Within hybrid DFT (HSE06), LiZrSe2Cl (space group P-3m1) is found to have a calculated minimum direct band gap of 1.90 eV.

U2NiBe3 (space group P6_3/mmc) was studied in DFT (r2SCAN), where its cell volume per atom equals 14 Å³ per atom.

Within DFT (r2SCAN), LiCo6P4 (space group P-6m2) is found to have a mass density of 6.68 g cm⁻³, a cohesive energy of 4.51 eV per atom and a density of states at the Fermi energy of 0.33 per eV per atom.

Within DFT (r2SCAN), Nb5Si3C (space group P63/mcm) is found to have a cell volume per atom of 15 Å³ per atom.

Within r²SCAN+rVV10, KCuS (space group Pnma) is found to have a mass density of 2.79 g cm⁻³, a ΔE vs. competing phases of 24 meV/atom and a cohesive energy of 3.54 eV per atom.

Within HSEsol, Cu2CdSiS4 (space group I-42m) is found to have a calculated E_g of 2.3 eV. As measured, Cu2CdSiS4 (wurtz-stannite, Pmn21) has a band gap of 2.45 eV (300 K, indirect).

Ti5Ge3 (space group P6_3/mcm) was studied in DFT (PBE), where its mass density equals 5.84 g cm⁻³, its ΔE vs. competing phases equals -81 meV/atom, its cohesive energy equals 5.40 eV per atom and its density of states at the Fermi energy equals 0.63 per eV per atom.

Within hybrid DFT (HSE06), CuZn2GaSe4 (space group I-4) is found to have a calculated E_g of 1.7 eV.